amorphous In-Ga-Zn oxide (In:Ga:Zn = 2:1:1), O atom (bonded to 1 In, 1 Ga and 2 Zn at 1.87 to 2.09 Å), defect-free, quenched sample 4 by r²SCAN with semicore states (remark: such values missed their lab check; a learned potential made the glass) → quadrupole coupling C_Q of ¹⁷O 3.69 MHz
InGaZnO4 (amorphous, quench rate = 270 K/ps), O atom (bonded to 3 Ga; 3.72 Å from the defect) at interstitial H (charge -1; as a hydroxyl; nearest metals Ga at 2.3 Å, Ga at 2.6 Å, In at 2.9 Å, Ga at 2.9 Å and Zn at 3.0 Å) by HSE06 on r²SCAN geometries (remark: such values missed their lab check; a learned potential made the glass; metals trap two of the electrons, and in HSE06 such forms are almost never as stable as charge +1; includes a lasting rearrangement of the glass) → quadrupole coupling C_Q of ¹⁷O 4.72 MHz
amorphous indium gallium oxide with an atomic In:Ga ratio of 1:1, O atom (neighbours Ga at 1.84 Å (which has 4 O), Ga at 1.88 Å (5 O), In at 2.24 Å (5 O); 3.86 Å from the defect) at an O vacancy (charge +2; the missing O was bonded to 2 In and 1 Ga; nearest metals In at 2.1 Å, In at 2.7 Å, Ga at 3.0 Å, Ga at 3.1 Å and Ga at 3.2 Å) by LAK on r²SCAN geometries (remark: such values missed their lab check; a learned potential made the glass; includes a lasting rearrangement of the glass) → quadrupole coupling C_Q of ¹⁷O -3.51 MHz, field-gradient asymmetry η 0.54
amorphous In-Ga-Zn oxide (In:Ga:Zn = 4:1:1), O atom (bonded to 3 In and 1 Ga; 3.07 Å from the defect) at an O vacancy (charge +2; the missing O was bonded to 2 In, 1 Ga and 1 Zn; nearest metals Ga at 2.3 Å, In at 2.3 Å, In at 2.5 Å, Zn at 2.7 Å and In at 3.6 Å) by r2SCAN (remark: such values missed their lab check; a learned potential made the glass; includes a lasting rearrangement of the glass) → quadrupole coupling C_Q of ¹⁷O 4.20 MHz, field-gradient asymmetry η 0.64
amorphous In-Ga oxide (In:Ga = 2:1), O atom (bonded to 2 In and 2 Ga at 1.90 to 2.33 Å), defect-free, quenched sample 2 by r2SCAN (remark: such values missed their lab check; a learned potential made the glass) → quadrupole coupling C_Q of ¹⁷O 2.28 MHz, field-gradient asymmetry η 0.87
amorphous multicomponent oxide with In, Ga and Zn cations in a mole ratio of 3:1:1, O atom (bonded to 3 In and 1 Ga at 1.87 to 2.36 Å), pristine, quenched model 3 by HSE06 on r²SCAN geometries (remark: such values missed their lab check; a learned potential made the glass) → quadrupole coupling C_Q of ¹⁷O 3.82 MHz
amorphous multicomponent oxide with In, Ga and Zn cations in a mole ratio of 4:2:3, O atom (bonded to 2 In and 1 Ga; 3.27 Å from the defect) at an O vacancy holding two H (charge +2; as one H on metal and a hydroxyl; the missing O was bonded to 3 In; nearest metals In at 2.1 Å, In at 2.5 Å, Zn at 2.8 Å, In at 2.9 Å and Zn at 3.4 Å) by LAK on r²SCAN geometries (remark: such values missed their lab check; a learned potential made the glass) → quadrupole coupling C_Q of ¹⁷O 4.93 MHz
In2O3 (amorphous), O atom (bonded to 4 In; 2.59 Å from the defect) at interstitial H (charge -1; as H on metal; nearest metals In at 1.8 Å, In at 2.0 Å, In at 2.5 Å, In at 3.3 Å and In at 3.7 Å) by LAK on r²SCAN geometries (remark: such values missed their lab check; a learned potential made the glass; usually not the lowest form at this charge) → quadrupole coupling C_Q of ¹⁷O -1.98 MHz
amorphous multicomponent oxide with In, Ga and Zn cations in a mole ratio of 3:1:2, O atom (bonded to 3 In and 1 Zn at 2.00 to 2.33 Å), pristine, quenched model 1 by HSE06 on r²SCAN geometries (remark: such values missed their lab check; a learned potential made the glass; the sign means little, as η is near 1) → quadrupole coupling C_Q of ¹⁷O -2.84 MHz
amorphous multicomponent oxide with In, Ga and Zn cations in a mole ratio of 2:2:1, O atom (bonded to 3 Ga at 1.84 to 1.96 Å), pristine, quenched model 1 by r2SCAN (remark: such values missed their lab check; a learned potential made the glass) → quadrupole coupling C_Q of ¹⁷O 5.16 MHz, field-gradient asymmetry η 0.47
amorphous gallium zinc oxide with an atomic Ga:Zn ratio of 2:1, O atom (bonded to 2 Ga and 1 Zn; 3.31 Å from the defect) at interstitial H (charge -1; as a hydroxyl; nearest metals Ga at 2.4 Å, Zn at 2.4 Å, Ga at 2.7 Å, Ga at 2.9 Å and Ga at 2.9 Å) by LAK on r²SCAN geometries (remark: such values missed their lab check; a learned potential made the glass; metals trap two of the electrons, and in HSE06 such forms are almost never as stable as charge +1; includes a lasting rearrangement of the glass) → quadrupole coupling C_Q of ¹⁷O 5.36 MHz
amorphous In-Ga-Zn oxide (In:Ga:Zn = 1:3:2), O atom (bonded to 1 In and 2 Ga at 1.87 to 2.20 Å), defect-free, quenched sample 1 by HSE06 on r²SCAN geometries (remark: such values missed their lab check; a learned potential made the glass) → quadrupole coupling C_Q of ¹⁷O 5.07 MHz
amorphous In-Ga-Zn oxide (In:Ga:Zn = 1:1:4), O atom (bonded to 1 In and 3 Zn; 3.44 Å from the defect) at interstitial H (charge +1; as a hydroxyl; nearest metals Zn at 2.4 Å, Ga at 2.5 Å, Zn at 2.7 Å, Zn at 2.7 Å and Zn at 2.7 Å) by r2SCAN (remark: such values missed their lab check; a learned potential made the glass; includes a lasting rearrangement of the glass) → quadrupole coupling C_Q of ¹⁷O 2.10 MHz, field-gradient asymmetry η 0.12
amorphous In-Ga oxide (In:Ga = 3:1), O atom (bonded to 3 In and 1 Ga at 1.92 to 2.42 Å) (the higher in coupling of 2 such), defect-free, quenched sample 3 by r2SCAN (remark: such values missed their lab check; a learned potential made the glass) → quadrupole coupling C_Q of ¹⁷O 4.85 MHz, field-gradient asymmetry η 0.47
amorphous multicomponent oxide with In, Ga and Zn cations in a mole ratio of 2:3:1, O atom (bonded to 1 In and 2 Ga; 3.28 Å from the defect) at interstitial H (charge +1; as a hydroxyl; nearest metals Ga at 2.4 Å, Ga at 2.5 Å, Ga at 2.8 Å, Ga at 2.8 Å and In at 3.2 Å) by HSE06 on r²SCAN geometries (remark: such values missed their lab check; a learned potential made the glass) → quadrupole coupling C_Q of ¹⁷O 5.30 MHz
amorphous In-Ga-Zn oxide (In:Ga:Zn = 1:3:6), O atom (bonded to 1 In and 3 Zn; 3.13 Å from the defect) at an O vacancy holding two H (charge 0; as two H on metals; the missing O was bonded to 1 In, 1 Ga and 1 Zn; nearest metals Ga at 2.2 Å, Zn at 2.2 Å, In at 2.3 Å, Zn at 3.3 Å and Zn at 3.5 Å) by HSE06 on r²SCAN geometries (remark: such values missed their lab check; a learned potential made the glass) → quadrupole coupling C_Q of ¹⁷O -2.21 MHz
amorphous multicomponent oxide with In, Ga and Zn cations in a mole ratio of 5:1:3, O atom (bonded to 3 In and 1 Zn at 2.12 to 2.23 Å), pristine, quenched model 2 by r²SCAN with semicore states (remark: such values missed their lab check; a learned potential made the glass) → quadrupole coupling C_Q of ¹⁷O 2.88 MHz
amorphous In-Ga-Zn oxide (In:Ga:Zn = 5:1:6), O atom (bonded to 1 In and 3 Zn; 2.53 Å from the defect) at an O vacancy (charge +2; the missing O was bonded to 1 In and 3 Zn; nearest metals Zn at 2.0 Å, In at 2.3 Å, Zn at 2.4 Å, Zn at 2.5 Å and In at 3.6 Å) by HSE06 on r²SCAN geometries (remark: such values missed their lab check; a learned potential made the glass) → quadrupole coupling C_Q of ¹⁷O 4.10 MHz